Simulation summary

With HSE06 hybrid DFT, we obtain for Ta2Ti2CN (space group Imm2) (remark: doubtful: it includes the strain energy of another functional's geometry) an energy of formation of -0.92 eV per atom.